We ran HSE06 with spin-orbit coupling where it matters, averaged at 300 K, over all directions on monoclinic Zn₂Sn₂AsP₃ (space group C2, no. 5) and found that its direction-averaged hole mass from HSE06 is 0.42 m₀. When dehydroxylated pyrophyllite (Al2Si4O11) (space group P-1) is calculated with r²SCAN+rVV10, the net magnetization is 0.0 Bohr magnetons per atom. When BaMnSbF (space group P4/nmm) is calculated with r²SCAN+rVV10, the proportion of the equilibrium crystal habit covered by {001} faces is 0.0 %. When the (110) surface of chalcopyrite AgGaS2 (space group I-42d) is calculated with r²SCAN+rVV10, the E_vac − E_VBM is 6.3 eV. We ran RPBE on the Nb₆Ni₇ mu phase (0001) surface and found that its RPBE Ead(CO) is -2.00 eV. We ran r²SCAN+rVV10 on rhombohedral MgB (space group R3̄m, no. 166) and found that its mass per unit volume is 2.32 g cm⁻³, its E_compound − E_competing phases is 14 meV per atom, its cohesive energy Ec is 4.18 eV atom⁻¹ and its electronic density of states at the Fermi level N(EF) is 0.23 per eV per atom. We ran r²SCAN+rVV10 on the monoclinic FeRhSb₆ (101̄) surface (space group C2/m, no. 12) and found that its work function is 4.7 eV. When the rhombohedral Sb₃AsTe₆ (0001) surface (space group R3m, no. 160) is calculated with r2SCAN, the specific surface energy is 0.1 J/m². When Ge3As2Te6 (space group R-3m) is calculated with HSE06, the computed smallest direct band-gap energy Eg,dir is 0.44 eV and the computed band gap with SOC is 0.17 eV. When Ba24RuV7O40 (space group I-4m2) is calculated with r²SCAN+U (remark: the magnetic order is undecided), the net magnetization is 0.1 Bohr magnetons per atom. We ran r²SCAN+rVV10, against HSE06's band edges on a bismuth substitutional on tellurium (BiTe) in tetragonal Al₂GeTe (space group I4̄2d, no. 122) and found that its acceptor ionization energy ΔEA from the valence band edge is 0.22 eV and its trap depth of the deepest defect level, relative to the nearest band edge is 0.22 eV. When cubic LuRu (space group Pm3̄m, no. 221) is calculated with r2SCAN, the G-modulus is 57 GPa and the tensile modulus is 149 GPa. We ran r2SCAN on the (100) surface of U3Co2Si7 (space group Cmmm) and found that its specific surface energy is 1.6 J/m². We ran r²SCAN+rVV10 on the (310) surface of LaPdBi (space group F-43m) and found that its specific surface energy is 1.1 J/m². When interstitial Ni in Zn2Sn2As3N (space group C2) is calculated with r2SCAN, the binding energy of an extra nickel atom to the host lattice is -1.05 eV, the lattice volume expansion due to a single nickel interstitial is 11.1 Å^3 and the change in total magnetic moment of the cell on adding one Ni atom is 0.00 Bohr magnetons. When the trigonal Ti₂SnO₆ (112̄2) surface (space group P3̄1m, no. 162) is calculated with r²SCAN+rVV10, the specific surface energy is 1.4 J/m². We ran r²SCAN+U on CrGeSbO6 (space group P42nm) and found that its E_f is -2.0 eV atom⁻¹. We ran r2SCAN on the monoclinic Mg₁₆Cd₇SnTe₈Se₁₆ (111̄) surface (space group Pm, no. 6) and found that its specific surface energy is 0.3 J/m². When tetragonal Ba₃NiO₅ (space group I4/mcm, no. 140) is calculated with r2SCAN, the mass per unit volume is 5.97 g cm⁻³, the E_compound − E_competing phases is 73 meV per atom, the cohesive energy Ec is 5.02 eV atom⁻¹ and the electronic density of states at the Fermi level N(EF) is 0.38 per eV per atom. When CuAlTe2 (space group I-42d) is calculated with r2SCAN, the mass per unit volume is 5.24 g cm⁻³, the E_compound − E_competing phases is -37 meV per atom and the cohesive energy Ec is 3.43 eV atom⁻¹. As measured, it has a density of 5.5 g/cm³ (chalcopyrite). We ran r²SCAN+rVV10 on stannite Cu₂ZnSiTe₄ (space group I4̄2m, no. 121) and found that its incompressibility is 60 GPa. When AgMgGaTe3 (space group Cm) is calculated with the study of doping limits (r²SCAN, against HSE06's band edges), the n-type Fermi-level limit below EC is 0.26 eV and the p-type doping limit relative to the valence band maximum is -0.04 eV. When monoclinic Mg₄ZnO₅ (space group C2/m, no. 12) is calculated with G₀W₀@r²SCAN, before the exciton, the computed fundamental gap from G0W0 without electron–hole interaction is 6.52 eV. When Ni2B (space group I4/mcm) is calculated with the RPA on formation and cohesion (on r²SCAN's orbitals), the E_f (RPA) is -0.22 eV atom⁻¹ and the RPA cohesive energy is 4.92 eV atom⁻¹. Experiment gives it a formation enthalpy of -63.8 kJ/mol (tetragonal, 298 K).